Relaxed structures from a DFT study of Ta on Mo's site in free-standing monolayer MoS2 (2H) under 2% biaxial compression

They can include metastable forms and reference structures, such as a clean host or a free molecule. Learned potentials proposed many of the starting structures, and made any amorphous part.

A slab (Mo35S72Ta, charge +2, net moment 3 μB), relaxed in r2SCAN+rVV10:
108
Lattice="18.6531 0 0 -9.3265 16.154 0 0 0 19" pbc="T T F"
S -0.001 1.841 7.923
S 3.113 1.796 7.926
S 6.223 1.796 7.921
S 9.326 1.795 7.918
S 12.429 1.797 7.921
S 15.539 1.796 7.926
S -1.564 4.513 7.919
S 1.561 4.512 7.918
S 4.668 4.49 7.921
S 7.773 4.487 7.92
S 10.878 4.487 7.92
S 13.983 4.49 7.921
S -3.113 7.185 7.919
S -0.001 7.188 7.92
S 3.11 7.185 7.919
S 6.218 7.178 7.918
S 9.326 7.177 7.92
S 12.433 7.178 7.918
S -4.659 9.865 7.919
S -1.553 9.871 7.918
S 1.552 9.872 7.918
S 4.658 9.866 7.919
S 7.771 9.864 7.922
S 10.881 9.864 7.922
S -6.2 12.543 7.92
S 6.199 12.544 7.92
S -3.101 12.558 7.92
S 0 12.561 7.918
S 3.1 12.558 7.92
S 9.326 12.557 7.925
S -7.731 15.232 7.923
S -4.636 15.248 7.919
S 4.636 15.249 7.919
S 7.73 15.233 7.924
S -1.548 15.254 7.919
S 1.547 15.254 7.919
Mo 6.231 0 9.5
Mo 9.325 0.001 9.499
Mo 12.422 0.001 9.5
Mo -1.569 2.732 9.5
Mo 1.568 2.73 9.5
Mo 4.665 2.692 9.5
Mo 7.775 2.692 9.499
Mo 10.876 2.692 9.499
Mo 13.987 2.693 9.5
Mo -0.001 5.395 9.5
Mo 3.115 5.394 9.5
Mo 6.22 5.387 9.499
Mo 9.325 5.384 9.499
Mo 12.431 5.387 9.5
Mo 15.535 5.394 9.5
Mo -1.557 8.081 9.5
Mo 1.555 8.081 9.499
Mo 4.664 8.075 9.5
Mo 7.77 8.071 9.5
Mo 10.881 8.072 9.5
Mo 13.987 8.075 9.5
Mo -3.105 10.764 9.5
Mo -0.001 10.768 9.499
Mo 3.104 10.765 9.5
Mo 6.212 10.756 9.5
Mo 9.325 10.766 9.501
Mo 12.44 10.756 9.5
Mo -7.746 13.428 9.501
Mo 7.746 13.429 9.501
Mo -4.653 13.454 9.5
Mo -1.55 13.458 9.5
Mo 1.549 13.459 9.5
Mo 4.653 13.455 9.501
Mo -6.176 16.146 9.501
Mo 6.175 16.145 9.501
Ta -9.326 16.152 9.501
S -0.001 1.841 11.078
S 3.114 1.797 11.075
S 6.224 1.796 11.079
S 9.326 1.795 11.081
S 12.428 1.797 11.079
S 15.539 1.797 11.075
S -1.563 4.513 11.082
S 1.561 4.512 11.081
S 4.668 4.49 11.078
S 7.773 4.487 11.079
S 10.878 4.487 11.079
S 13.983 4.491 11.079
S -3.113 7.186 11.08
S -0.001 7.189 11.08
S 3.11 7.185 11.08
S 6.218 7.177 11.081
S 9.326 7.176 11.079
S 12.433 7.178 11.081
S -4.659 9.865 11.081
S -1.553 9.871 11.081
S 1.552 9.872 11.081
S 4.657 9.865 11.08
S 7.77 9.863 11.079
S 10.881 9.864 11.079
S -6.199 12.543 11.082
S 6.198 12.543 11.082
S -3.1 12.557 11.08
S 0 12.561 11.08
S 3.1 12.558 11.08
S 9.326 12.557 11.077
S -7.73 15.232 11.079
S -4.636 15.249 11.082
S 4.635 15.249 11.082
S 7.731 15.233 11.079
S -1.547 15.254 11.08
S 1.546 15.254 11.08

A slab (Mo35S72Ta, charge +2, net moment 1 μB), relaxed in r2SCAN+rVV10:
108
Lattice="18.6531 0 0 -9.3265 16.154 0 0 0 19" pbc="T T F"
S -0.003 1.834 7.913
S 3.114 1.801 7.924
S 6.225 1.797 7.92
S 9.326 1.796 7.919
S 12.431 1.799 7.92
S 15.543 1.797 7.928
S -1.559 4.511 7.913
S 1.562 4.506 7.916
S 4.668 4.491 7.922
S 7.774 4.49 7.921
S 10.88 4.489 7.921
S 13.985 4.491 7.921
S -3.109 7.185 7.92
S 0 7.186 7.921
S 3.111 7.187 7.92
S 6.219 7.18 7.919
S 9.326 7.179 7.921
S 12.435 7.182 7.919
S -4.66 9.87 7.92
S -1.553 9.875 7.919
S 1.554 9.874 7.919
S 4.659 9.87 7.919
S 7.772 9.869 7.922
S 10.884 9.867 7.92
S -6.207 12.554 7.92
S -3.103 12.562 7.919
S -0.001 12.564 7.919
S 3.105 12.563 7.921
S 6.208 12.552 7.918
S 9.325 12.557 7.922
S -7.736 15.238 7.907
S 7.737 15.242 7.91
S -4.646 15.254 7.918
S -1.55 15.257 7.92
S 1.55 15.256 7.921
S 4.641 15.251 7.914
Mo 3.138 0 9.5
Mo 6.226 0.003 9.5
Mo 9.327 0.002 9.5
Mo 12.429 0.004 9.5
Mo -1.565 2.737 9.5
Mo 1.57 2.723 9.5
Mo 4.67 2.694 9.5
Mo 7.776 2.695 9.5
Mo 10.877 2.693 9.5
Mo 13.986 2.695 9.5
Mo -3.113 5.391 9.5
Mo 0 5.39 9.5
Mo 3.113 5.394 9.5
Mo 6.22 5.389 9.5
Mo 9.328 5.386 9.5
Mo 12.434 5.39 9.5
Mo -4.663 8.078 9.5
Mo -1.555 8.084 9.5
Mo 1.555 8.082 9.5
Mo 4.665 8.078 9.5
Mo 7.771 8.075 9.5
Mo 10.882 8.075 9.5
Mo -6.214 10.763 9.5
Mo -3.106 10.769 9.5
Mo 0.001 10.77 9.5
Mo 3.107 10.769 9.5
Mo 6.212 10.762 9.5
Mo 9.33 10.765 9.5
Mo -7.761 13.44 9.5
Mo 7.761 13.438 9.5
Mo -4.655 13.459 9.5
Mo -1.551 13.462 9.5
Mo 1.55 13.46 9.5
Mo 4.659 13.461 9.5
Ta -9.321 16.147 9.5
Mo 6.176 16.142 9.5
S -0.002 1.834 11.086
S 3.114 1.801 11.076
S 6.224 1.797 11.081
S 9.326 1.796 11.082
S 12.431 1.799 11.08
S 15.543 1.797 11.072
S -1.559 4.511 11.087
S 1.562 4.506 11.084
S 4.667 4.491 11.079
S 7.774 4.49 11.08
S 10.88 4.489 11.079
S 13.985 4.491 11.08
S -3.109 7.185 11.08
S 0 7.186 11.079
S 3.111 7.187 11.081
S 6.219 7.18 11.082
S 9.326 7.179 11.08
S 12.435 7.182 11.081
S -4.66 9.87 11.081
S -1.553 9.875 11.081
S 1.554 9.874 11.081
S 4.659 9.87 11.081
S 7.772 9.869 11.079
S 10.884 9.867 11.08
S -6.208 12.554 11.081
S -3.103 12.562 11.081
S -0.001 12.564 11.081
S 3.105 12.563 11.08
S 6.209 12.552 11.082
S 9.325 12.557 11.078
S -7.736 15.238 11.093
S 7.737 15.242 11.089
S -4.646 15.254 11.082
S -1.55 15.257 11.08
S 1.55 15.256 11.08
S 4.641 15.251 11.087

A slab (Mo35S72Ta, net moment 1 μB), relaxed in r2SCAN+rVV10:
108
Lattice="18.6531 0 0 -9.3265 16.154 0 0 0 19" pbc="T T F"
S -0.003 1.827 7.913
S 3.117 1.799 7.924
S 6.224 1.794 7.922
S 9.326 1.794 7.922
S 12.433 1.796 7.922
S 15.548 1.794 7.932
S -1.557 4.508 7.914
S 1.561 4.497 7.921
S 4.665 4.489 7.924
S 7.773 4.488 7.922
S 10.882 4.487 7.924
S 13.988 4.488 7.922
S -3.108 7.183 7.923
S 0.001 7.183 7.923
S 3.11 7.184 7.92
S 6.219 7.179 7.923
S 9.326 7.178 7.922
S 12.436 7.18 7.922
S -4.66 9.869 7.922
S -1.553 9.873 7.921
S 1.555 9.872 7.922
S 4.66 9.868 7.92
S 7.771 9.869 7.924
S 10.885 9.867 7.922
S -6.212 12.557 7.924
S -3.104 12.561 7.921
S -0.001 12.562 7.921
S 3.106 12.561 7.922
S 6.213 12.554 7.922
S 9.327 12.554 7.923
S -7.738 15.237 7.896
S 4.644 15.248 7.914
S 7.742 15.243 7.913
S -4.654 15.255 7.924
S -1.551 15.255 7.922
S 1.552 15.254 7.923
Mo 3.124 0.006 9.5
Mo 6.226 -0.002 9.5
Mo 9.327 -0.001 9.5
Mo 12.432 0 9.5
Mo -1.559 2.735 9.5
Mo 1.57 2.707 9.5
Mo 4.671 2.692 9.5
Mo 7.775 2.693 9.5
Mo 10.879 2.69 9.5
Mo 13.988 2.693 9.5
Mo -3.111 5.388 9.5
Mo 0 5.389 9.5
Mo 3.111 5.395 9.5
Mo 6.219 5.385 9.5
Mo 9.327 5.384 9.5
Mo 12.436 5.387 9.5
Mo -4.662 8.077 9.5
Mo -1.553 8.081 9.5
Mo 1.556 8.079 9.5
Mo 4.663 8.077 9.5
Mo 7.773 8.075 9.5
Mo 10.881 8.074 9.5
Mo -6.212 10.763 9.5
Mo -3.106 10.768 9.5
Mo 0.001 10.768 9.5
Mo 3.108 10.767 9.5
Mo 6.21 10.762 9.5
Mo 9.33 10.762 9.5
Mo 7.769 13.442 9.5
Mo 10.882 13.445 9.5
Mo -4.654 13.456 9.5
Mo -1.552 13.46 9.5
Mo 1.551 13.458 9.5
Mo 4.658 13.459 9.5
Ta -9.299 16.139 9.5
Mo 6.179 16.136 9.499
S -0.003 1.827 11.086
S 3.117 1.8 11.076
S 6.224 1.794 11.078
S 9.326 1.794 11.078
S 12.433 1.796 11.078
S 15.547 1.793 11.067
S -1.557 4.508 11.086
S 1.561 4.496 11.078
S 4.665 4.489 11.076
S 7.773 4.488 11.078
S 10.882 4.487 11.076
S 13.988 4.488 11.077
S -3.108 7.183 11.077
S 0.001 7.183 11.077
S 3.11 7.184 11.08
S 6.219 7.179 11.077
S 9.326 7.178 11.078
S 12.436 7.18 11.078
S -4.66 9.869 11.078
S -1.553 9.873 11.078
S 1.555 9.872 11.078
S 4.66 9.868 11.08
S 7.771 9.869 11.076
S 10.885 9.867 11.078
S -6.212 12.557 11.076
S -3.104 12.561 11.079
S 0 12.562 11.078
S 3.106 12.561 11.077
S 6.213 12.554 11.077
S 9.326 12.554 11.077
S -7.738 15.237 11.104
S 4.644 15.248 11.085
S 7.742 15.243 11.086
S -4.653 15.255 11.076
S -1.551 15.255 11.078
S 1.552 15.254 11.077

A slab (Mo35S72Ta, charge +1, net moment 2 μB), relaxed in r2SCAN+rVV10:
108
Lattice="18.6531 0 0 -9.3265 16.154 0 0 0 19" pbc="T T F"
S -0.002 1.833 7.907
S 3.119 1.799 7.924
S 6.223 1.795 7.922
S 9.326 1.795 7.921
S 12.431 1.796 7.921
S 15.543 1.797 7.927
S -1.558 4.507 7.917
S 1.561 4.498 7.922
S 4.667 4.492 7.922
S 7.774 4.487 7.921
S 10.88 4.487 7.922
S 13.986 4.49 7.922
S -3.11 7.184 7.922
S 0.001 7.185 7.921
S 3.11 7.184 7.92
S 6.217 7.178 7.922
S 9.327 7.178 7.922
S 12.435 7.179 7.92
S -4.66 9.869 7.922
S -1.552 9.872 7.92
S 1.553 9.872 7.921
S 4.66 9.869 7.921
S 7.771 9.867 7.921
S 10.881 9.867 7.922
S -6.204 12.551 7.918
S -3.104 12.562 7.921
S 0 12.563 7.921
S 3.105 12.56 7.921
S 6.206 12.55 7.917
S 9.329 12.56 7.926
S -7.739 15.235 7.902
S 7.742 15.239 7.919
S -4.65 15.256 7.921
S -1.549 15.254 7.92
S 1.55 15.255 7.921
S 4.644 15.251 7.916
Ta 0.029 0.008 9.5
Mo 3.127 0.004 9.5
Mo 9.326 0 9.5
Mo 12.428 0 9.5
Mo -1.567 2.728 9.5
Mo 1.568 2.705 9.5
Mo 4.671 2.697 9.5
Mo 7.775 2.693 9.5
Mo 10.879 2.691 9.5
Mo 13.986 2.694 9.5
Mo -3.112 5.389 9.5
Mo 0.002 5.392 9.5
Mo 3.112 5.394 9.5
Mo 6.221 5.385 9.5
Mo 9.326 5.384 9.5
Mo 12.434 5.387 9.5
Mo -4.665 8.076 9.5
Mo -1.554 8.081 9.5
Mo 1.556 8.079 9.5
Mo 4.663 8.077 9.5
Mo 7.771 8.074 9.5
Mo 10.883 8.073 9.5
Mo -6.215 10.763 9.5
Mo -3.104 10.767 9.5
Mo 0 10.769 9.5
Mo 3.106 10.767 9.5
Mo 6.215 10.762 9.5
Mo 9.326 10.765 9.5
Mo -7.752 13.433 9.5
Mo 7.751 13.437 9.5
Mo -4.656 13.459 9.5
Mo -1.551 13.461 9.5
Mo 1.552 13.459 9.5
Mo 4.659 13.458 9.5
Mo 6.182 16.144 9.5
Mo -3.098 16.151 9.5
S -0.002 1.833 11.093
S 3.119 1.799 11.077
S 6.223 1.795 11.078
S 9.326 1.795 11.079
S 12.431 1.796 11.079
S 15.543 1.797 11.073
S -1.558 4.506 11.083
S 1.561 4.498 11.079
S 4.667 4.492 11.079
S 7.774 4.487 11.079
S 10.88 4.487 11.078
S 13.986 4.489 11.078
S -3.11 7.184 11.078
S 0.001 7.185 11.079
S 3.11 7.184 11.081
S 6.218 7.179 11.079
S 9.327 7.178 11.078
S 12.435 7.179 11.08
S -4.66 9.869 11.078
S -1.552 9.872 11.08
S 1.553 9.872 11.079
S 4.66 9.869 11.079
S 7.771 9.867 11.079
S 10.881 9.867 11.078
S -6.204 12.551 11.082
S -3.104 12.562 11.079
S 0 12.563 11.079
S 3.105 12.561 11.079
S 6.206 12.55 11.083
S 9.329 12.56 11.074
S -7.739 15.234 11.098
S 7.742 15.239 11.081
S -4.65 15.256 11.079
S -1.549 15.254 11.08
S 1.55 15.255 11.078
S 4.644 15.251 11.083

A slab (Mo35S72Ta, charge +1), relaxed in r2SCAN+rVV10:
108
Lattice="18.6531 0 0 -9.3265 16.154 0 0 0 19" pbc="T T F"
S -0.006 1.827 7.914
S 3.119 1.803 7.921
S 6.227 1.793 7.92
S 9.325 1.793 7.92
S 12.433 1.798 7.921
S 15.552 1.792 7.932
S -1.557 4.512 7.911
S 1.563 4.496 7.921
S 4.665 4.488 7.923
S 7.774 4.49 7.921
S 10.883 4.486 7.922
S 13.986 4.486 7.921
S -3.107 7.182 7.922
S 0 7.182 7.922
S 3.11 7.186 7.918
S 6.221 7.178 7.922
S 9.325 7.176 7.92
S 12.435 7.181 7.92
S -4.661 9.868 7.92
S -1.553 9.875 7.92
S 1.557 9.871 7.921
S 4.658 9.867 7.918
S 7.771 9.87 7.923
S 10.887 9.865 7.92
S -6.213 12.558 7.925
S -3.101 12.56 7.918
S -0.002 12.561 7.92
S 3.106 12.563 7.921
S 6.215 12.553 7.923
S 9.325 12.55 7.92
S -7.736 15.236 7.893
S 4.64 15.246 7.911
S 7.741 15.246 7.914
S -4.655 15.254 7.924
S -1.55 15.256 7.92
S 1.554 15.254 7.922
Mo 3.121 0.011 9.5
Mo 6.225 -0.001 9.5
Mo 12.433 0.003 9.5
Mo -1.558 2.744 9.5
Mo 1.571 2.704 9.5
Mo 4.676 2.689 9.5
Mo 7.775 2.696 9.5
Mo 10.877 2.689 9.5
Mo 13.992 2.69 9.5
Mo 0.001 5.387 9.5
Mo 3.112 5.399 9.5
Mo 6.219 5.384 9.5
Mo 9.329 5.383 9.5
Mo 12.437 5.389 9.499
Mo 15.54 5.385 9.5
Mo -4.661 8.075 9.499
Mo -1.553 8.084 9.499
Mo 1.555 8.077 9.5
Mo 4.664 8.076 9.5
Mo 7.774 8.076 9.5
Mo 10.879 8.072 9.5
Mo -6.212 10.763 9.5
Mo -3.108 10.768 9.499
Mo 0.003 10.767 9.499
Mo 3.11 10.769 9.5
Mo 6.207 10.759 9.5
Mo 9.334 10.76 9.5
Mo 7.773 13.444 9.5
Mo 10.874 13.446 9.5
Mo -4.649 13.454 9.5
Mo -1.552 13.461 9.499
Mo 1.549 13.457 9.499
Mo 4.66 13.459 9.5
Ta -9.295 16.136 9.5
Mo 6.172 16.131 9.5
Mo 0.003 16.152 9.499
S -0.006 1.827 11.086
S 3.119 1.804 11.078
S 6.227 1.793 11.08
S 9.325 1.793 11.079
S 12.433 1.798 11.078
S 15.551 1.792 11.067
S -1.557 4.513 11.089
S 1.563 4.496 11.079
S 4.665 4.488 11.076
S 7.774 4.49 11.079
S 10.883 4.486 11.077
S 13.986 4.486 11.078
S -3.107 7.182 11.077
S 0 7.182 11.078
S 3.11 7.186 11.081
S 6.221 7.178 11.078
S 9.325 7.176 11.079
S 12.435 7.181 11.079
S -4.661 9.868 11.079
S -1.553 9.875 11.079
S 1.557 9.871 11.078
S 4.658 9.867 11.081
S 7.771 9.869 11.077
S 10.887 9.865 11.079
S -6.213 12.558 11.074
S -3.101 12.56 11.081
S -0.002 12.56 11.079
S 3.105 12.563 11.078
S 6.215 12.553 11.077
S 9.325 12.55 11.08
S -7.736 15.237 11.107
S 4.641 15.246 11.088
S 7.741 15.246 11.086
S -4.654 15.254 11.075
S -1.55 15.256 11.079
S 1.554 15.254 11.077

A slab (Mo35S72Ta, charge +1, net moment 2 μB), relaxed in HSE06:
108
Lattice="18.5239 0 0 -9.262 16.0422 0 0 0 19" pbc="T T F"
S -0.005 1.836 7.913
S 3.1 1.789 7.931
S 6.182 1.783 7.93
S 9.26 1.784 7.929
S 12.343 1.785 7.93
S 15.435 1.786 7.939
S -1.548 4.487 7.922
S 1.554 4.47 7.93
S 4.636 4.462 7.93
S 7.72 4.457 7.929
S 10.803 4.456 7.931
S 13.887 4.46 7.93
S -3.089 7.135 7.931
S 0.002 7.137 7.93
S 3.09 7.136 7.928
S 6.175 7.127 7.929
S 9.262 7.127 7.931
S 12.349 7.129 7.927
S -4.627 9.799 7.931
S -1.541 9.805 7.928
S 1.543 9.803 7.929
S 4.627 9.798 7.93
S 7.718 9.796 7.93
S 10.806 9.796 7.93
S -6.15 12.457 7.922
S -3.08 12.475 7.93
S 0 12.476 7.929
S 3.08 12.473 7.93
S 6.154 12.455 7.921
S 9.265 12.474 7.939
S -7.674 15.119 7.913
S -1.537 15.15 7.928
S 1.537 15.15 7.93
S 4.602 15.143 7.921
S 7.678 15.127 7.937
S -4.614 15.152 7.93
Ta 0.042 0.024 9.5
Mo 3.11 0.008 9.5
Mo 9.261 0.001 9.5
Mo 12.34 0.001 9.5
Mo -1.559 2.73 9.5
Mo 1.562 2.689 9.5
Mo 4.64 2.678 9.5
Mo 7.721 2.676 9.5
Mo 10.802 2.673 9.5
Mo 13.887 2.677 9.5
Mo 6.179 5.348 9.5
Mo 9.261 5.347 9.5
Mo -3.092 5.353 9.5
Mo 0.002 5.355 9.5
Mo 3.093 5.36 9.5
Mo 12.347 5.351 9.5
Mo -1.543 8.026 9.5
Mo 1.547 8.024 9.5
Mo 4.632 8.019 9.5
Mo 7.716 8.018 9.5
Mo 10.808 8.017 9.5
Mo 13.89 8.019 9.5
Mo -6.172 10.687 9.5
Mo -3.082 10.692 9.5
Mo 0 10.695 9.5
Mo 3.084 10.691 9.5
Mo 6.171 10.685 9.5
Mo 9.262 10.688 9.5
Mo -7.677 13.327 9.5
Mo 7.678 13.33 9.5
Mo -4.623 13.365 9.5
Mo -1.539 13.369 9.5
Mo 1.539 13.367 9.5
Mo 4.625 13.365 9.5
Mo -3.074 16.04 9.5
Mo 6.121 16.026 9.5
S -0.005 1.836 11.087
S 3.1 1.789 11.069
S 6.182 1.783 11.07
S 9.26 1.784 11.071
S 12.343 1.785 11.07
S 15.435 1.786 11.061
S -1.548 4.487 11.078
S 1.554 4.47 11.07
S 4.636 4.462 11.07
S 7.72 4.457 11.071
S 10.803 4.456 11.069
S 13.887 4.46 11.07
S -3.089 7.135 11.069
S 0.002 7.137 11.07
S 3.09 7.136 11.072
S 6.175 7.127 11.071
S 9.262 7.127 11.069
S 12.349 7.129 11.073
S -4.627 9.799 11.069
S -1.541 9.805 11.072
S 1.543 9.803 11.071
S 4.627 9.798 11.07
S 7.718 9.796 11.07
S 10.806 9.796 11.07
S -6.15 12.457 11.078
S -3.08 12.475 11.07
S 0 12.476 11.071
S 3.08 12.473 11.069
S 6.154 12.455 11.079
S 9.265 12.474 11.061
S -7.674 15.119 11.087
S -1.537 15.15 11.072
S 1.537 15.15 11.07
S 4.602 15.143 11.079
S 7.678 15.127 11.063
S -4.614 15.152 11.07

A slab (Mo35S72Ta, charge +1), relaxed in HSE06:
108
Lattice="18.5239 0 0 -9.262 16.0422 0 0 0 19" pbc="T T F"
S -0.006 1.833 7.912
S 3.1 1.789 7.93
S 6.182 1.783 7.93
S 9.261 1.784 7.929
S 12.344 1.786 7.93
S 15.435 1.784 7.941
S -1.548 4.486 7.921
S 1.553 4.468 7.931
S 4.636 4.462 7.93
S 7.721 4.457 7.929
S 10.804 4.456 7.931
S 13.887 4.461 7.929
S -3.089 7.135 7.931
S 0.002 7.137 7.93
S 3.09 7.135 7.928
S 6.175 7.127 7.929
S 9.262 7.128 7.931
S 12.35 7.129 7.927
S -4.627 9.8 7.931
S -1.54 9.805 7.928
S 1.543 9.803 7.929
S 4.628 9.799 7.93
S 7.719 9.797 7.93
S 10.807 9.795 7.929
S -6.152 12.459 7.921
S -3.08 12.475 7.93
S 0 12.476 7.929
S 3.082 12.473 7.931
S 6.156 12.457 7.919
S 9.263 12.474 7.939
S -7.676 15.119 7.91
S -1.537 15.15 7.927
S 4.603 15.143 7.919
S 7.681 15.13 7.933
S -4.616 15.153 7.931
S 1.537 15.15 7.93
Ta 0.037 0.017 9.5
Mo 3.108 0.01 9.5
Mo 9.261 0.002 9.5
Mo 12.341 0 9.5
Mo -1.554 2.729 9.5
Mo 1.563 2.685 9.5
Mo 4.64 2.679 9.5
Mo 7.721 2.676 9.5
Mo 10.802 2.673 9.5
Mo 13.887 2.68 9.5
Mo 6.179 5.348 9.5
Mo 9.262 5.347 9.5
Mo 0 5.356 9.5
Mo 3.092 5.359 9.5
Mo 12.347 5.351 9.5
Mo 15.432 5.352 9.5
Mo -1.543 8.026 9.5
Mo 1.547 8.024 9.5
Mo 4.633 8.02 9.5
Mo 7.716 8.018 9.5
Mo 10.809 8.017 9.5
Mo 13.891 8.02 9.5
Mo -3.081 10.692 9.5
Mo 0.001 10.695 9.5
Mo 3.084 10.691 9.5
Mo 6.171 10.688 9.5
Mo 9.265 10.688 9.5
Mo 12.351 10.688 9.5
Mo -7.679 13.332 9.5
Mo 7.68 13.327 9.5
Mo -4.624 13.364 9.5
Mo -1.54 13.369 9.5
Mo 1.54 13.367 9.5
Mo 4.629 13.367 9.5
Mo -3.074 16.04 9.5
Mo 6.117 16.024 9.5
S -0.006 1.834 11.088
S 3.1 1.789 11.07
S 6.182 1.783 11.069
S 9.261 1.784 11.071
S 12.344 1.786 11.07
S 15.435 1.784 11.059
S -1.548 4.486 11.079
S 1.553 4.468 11.069
S 4.636 4.462 11.07
S 7.721 4.457 11.071
S 10.804 4.456 11.069
S 13.887 4.461 11.071
S -3.089 7.135 11.069
S 0.002 7.137 11.07
S 3.09 7.135 11.072
S 6.175 7.127 11.071
S 9.262 7.128 11.069
S 12.35 7.129 11.072
S -4.627 9.8 11.069
S -1.54 9.805 11.072
S 1.543 9.803 11.071
S 4.628 9.799 11.07
S 7.719 9.797 11.069
S 10.807 9.795 11.071
S -6.152 12.459 11.079
S -3.08 12.475 11.07
S 0 12.476 11.071
S 3.082 12.473 11.068
S 6.156 12.457 11.08
S 9.263 12.474 11.061
S -7.676 15.119 11.09
S -1.537 15.15 11.072
S 4.603 15.143 11.081
S 7.681 15.13 11.067
S -4.616 15.153 11.069
S 1.537 15.15 11.07

A slab (Mo35S72Ta, net moment 1 μB), relaxed in HSE06:
108
Lattice="18.5239 0 0 -9.262 16.0422 0 0 0 19" pbc="T T F"
S -0.003 1.825 7.925
S 3.098 1.786 7.932
S 6.18 1.783 7.93
S 9.261 1.782 7.929
S 12.346 1.784 7.929
S 15.44 1.781 7.945
S -1.547 4.485 7.92
S 1.552 4.468 7.93
S 4.634 4.46 7.931
S 7.719 4.457 7.93
S 10.805 4.457 7.931
S 13.89 4.458 7.93
S -3.088 7.135 7.931
S 0.002 7.136 7.93
S 3.089 7.135 7.928
S 6.175 7.129 7.93
S 9.262 7.128 7.929
S 12.349 7.13 7.929
S -4.627 9.801 7.929
S -1.542 9.805 7.928
S 1.543 9.803 7.929
S 4.627 9.799 7.927
S 7.717 9.799 7.931
S 10.808 9.798 7.929
S -6.168 12.468 7.931
S -3.084 12.475 7.928
S -0.001 12.475 7.928
S 3.083 12.472 7.929
S 6.169 12.464 7.929
S 9.264 12.466 7.931
S -7.676 15.127 7.896
S -4.619 15.15 7.931
S -1.54 15.149 7.928
S 1.538 15.149 7.93
S 4.604 15.139 7.919
S 7.68 15.133 7.925
Mo 3.107 0.006 9.5
Mo 6.184 -0.001 9.499
Mo 9.261 0 9.498
Mo 12.343 0 9.499
Mo -1.548 2.734 9.501
Mo 1.564 2.691 9.5
Mo 4.639 2.676 9.5
Mo 7.721 2.675 9.499
Mo 10.803 2.672 9.499
Mo 13.888 2.676 9.5
Mo 6.177 5.349 9.499
Mo 9.262 5.347 9.499
Mo 12.349 5.35 9.499
Mo -3.09 5.353 9.5
Mo 0 5.355 9.5
Mo 3.091 5.359 9.5
Mo -4.632 8.022 9.499
Mo -1.542 8.026 9.499
Mo 1.546 8.024 9.499
Mo 4.63 8.021 9.499
Mo 7.718 8.018 9.499
Mo 10.806 8.018 9.499
Mo -6.169 10.687 9.499
Mo -3.084 10.693 9.498
Mo 0 10.694 9.498
Mo 3.086 10.691 9.499
Mo 6.167 10.686 9.499
Mo 9.264 10.687 9.499
Mo 7.714 13.343 9.5
Mo 10.809 13.348 9.499
Mo -4.624 13.364 9.499
Mo -1.541 13.366 9.498
Mo 1.54 13.365 9.498
Mo 4.624 13.365 9.499
Ta -9.219 16.018 9.501
Mo 6.121 16.016 9.5
S -0.003 1.825 11.076
S 3.098 1.786 11.068
S 6.181 1.783 11.068
S 9.261 1.782 11.068
S 12.345 1.784 11.069
S 15.439 1.781 11.055
S -1.547 4.486 11.08
S 1.552 4.468 11.07
S 4.635 4.46 11.068
S 7.72 4.457 11.068
S 10.805 4.457 11.067
S 13.889 4.458 11.069
S -3.089 7.136 11.068
S 0.002 7.137 11.069
S 3.089 7.135 11.071
S 6.175 7.13 11.068
S 9.262 7.128 11.068
S 12.349 7.131 11.068
S -4.627 9.802 11.069
S -1.542 9.805 11.069
S 1.543 9.804 11.068
S 4.627 9.8 11.07
S 7.717 9.799 11.067
S 10.809 9.798 11.068
S -6.167 12.467 11.067
S -3.083 12.475 11.068
S -0.001 12.475 11.068
S 3.082 12.472 11.068
S 6.168 12.464 11.069
S 9.264 12.466 11.068
S -7.675 15.126 11.104
S -4.618 15.149 11.067
S -1.54 15.149 11.068
S 1.538 15.149 11.067
S 4.603 15.139 11.079
S 7.679 15.132 11.075
